First-principles data

r²SCAN gives LuB2 on α-Ga2O3(0001) an interfacial energy of -2.63 J m-2.
HSE gives KCaMnBr$_{6}$ in P-31c a calculated band gap of 0.63 eV.
r2SCAN+U+rVV10 predicts that In$_{2}$CrF$_{4}$ in P2/m has a d ln M/d ln V of 0.00 and a hydrostatic bulk modulus of 34.5 GPa.
HSE06 with spin–orbit coupling predicts that electron transport in La(SeO$_{3}$)F in P2$_{1}$/m has a thermoelectric power at 900 K and a carrier density of 1e+18 cm⁻³ of -787 μV/K, a thermoelectric power at 900 K and a carrier density of 1e+19 cm⁻³ of -589 μV/K, a thermoelectric power at 900 K and a carrier density of 1e+20 cm⁻³ of -391 μV/K and a thermoelectric power at 900 K and a carrier density of 1e+21 cm⁻³ of -196 μV/K.
r2SCAN+rVV10 predicts that F-43m GaSb(100) on I-42d ZnSnSb2(100), fit 3 (remark: not checked against measurements) has a VBO (GaSb relative to ZnSnSb$_{2}$) of -0.09 eV and a CBO (GaSb relative to ZnSnSb$_{2}$) of 0.15 eV.
r2SCAN+rVV10 predicts that F-43m ZnS(110) on I41/a BaAu2O4(112) has a work of separation W$_{sep}$ of 1.52 J m-2 and an interface dipole barrier of 0.27 eV.
r2SCAN+rVV10 and r2SCAN predicts that Ga$_{2}$Te$_{3}$ in Cc has a h⁺ polaron eff. mass of 0.34 m₀.
r²SCAN predicts that a neutral Sn-site vacancy in C15b MgCu$_{4}$Sn (Sn-rich regime) (remark: ends as Mg on Sn's site beside a vacancy of Mg) has a change in total magnetization of 0.0 μ_B.